First-principles data

Compound  Symmetry  Method  Result  experimental value
orthorhombic In3PS3  Pmn2_1  r2SCAN  density 4.14 g/cm³; energy above the lowest-energy combination of other phases 45 meV atom⁻¹; atomisation energy per atom 3.39 eV per atom  In3PS3 (cubic): density = 4.99 g/cm³
tetragonal MgCu2GeTe4  I-4  r2SCAN+rVV10  density 5.44 g/cm³; energy above the lowest-energy combination of other phases 43 meV atom⁻¹; atomisation energy per atom 3.32 eV per atom  -
orthorhombic TiAlFeO5  Cmc2_1  r2SCAN+U  density 4.04 g/cm³; energy above the lowest-energy combination of other phases 35 meV atom⁻¹  -
monoclinic ordered Mg0.75Zn0.25O  Cm  r2SCAN  density 3.56 g/cm³; energy above the lowest-energy combination of other phases 82 meV atom⁻¹; atomisation energy per atom 4.80 eV per atom  -
SrAl2S4  Cccm  r2SCAN  density 2.70 g/cm³; energy above the lowest-energy combination of other phases 9 meV atom⁻¹; atomisation energy per atom 4.66 eV per atom  -
B1 strontium oxide  -  r2SCAN  density 5.01 g/cm³; energy above the lowest-energy combination of other phases -830 meV atom⁻¹; atomisation energy per atom 5.29 eV per atom  density = 5.009 g/cm³ (rock salt, polycrystal), cohesive energy = 247 kcal/mol (298 K)
orthorhombic Cr5Si  Cmmm  r2SCAN  density 6.50 g/cm³; energy above the lowest-energy combination of other phases 44 meV atom⁻¹; atomisation energy per atom 3.75 eV per atom; DOS at the Fermi level 0.78 per eV per atom  -
orthorhombic Ni3GeS  Pnma  r2SCAN+rVV10  density 7.28 g/cm³; energy above the lowest-energy combination of other phases 171 meV atom⁻¹; atomisation energy per atom 4.57 eV per atom; DOS at the Fermi level 0.71 per eV per atom  -
orthorhombic NiHoGe3  Cmmm  r2SCAN  density 8.32 g/cm³; energy above the lowest-energy combination of other phases -14 meV atom⁻¹; DOS at the Fermi level 0.25 per eV per atom  -
orthorhombic AlPt3Ca3  Cmcm  r2SCAN  density 7.93 g/cm³; energy above the lowest-energy combination of other phases 23 meV atom⁻¹; atomisation energy per atom 4.87 eV per atom; DOS at the Fermi level 0.39 per eV per atom  -
C15 Co2Gd  -  r2SCAN  density 9.74 g/cm³; energy above the lowest-energy combination of other phases 10 meV atom⁻¹; atomisation energy per atom 4.55 eV per atom; DOS at the Fermi level 1.01 per eV per atom  density = 9.6 g/cm³
cubic ZnPd7  Fm-3m  r2SCAN  density 11.44 g/cm³; energy above the lowest-energy combination of other phases 8 meV atom⁻¹; atomisation energy per atom 3.95 eV per atom; DOS at the Fermi level 1.36 per eV per atom  -
tetragonal Zn2HgMgSe4  I-4  r2SCAN  density 5.54 g/cm³; energy above the lowest-energy combination of other phases 13 meV atom⁻¹; atomisation energy per atom 2.75 eV per atom  -
orthorhombic CdCu2Tb2  Cmmm  r2SCAN  density 8.73 g/cm³; energy above the lowest-energy combination of other phases -19 meV atom⁻¹; DOS at the Fermi level 0.68 per eV per atom  -
CsGaS3  P21/c  r2SCAN  density 3.33 g/cm³; energy above the lowest-energy combination of other phases 7 meV atom⁻¹; atomisation energy per atom 3.46 eV per atom  -
Cr2SnTeO8  Cmmm  r2SCAN+U  density 6.09 g/cm³; energy above the lowest-energy combination of other phases 44 meV atom⁻¹  -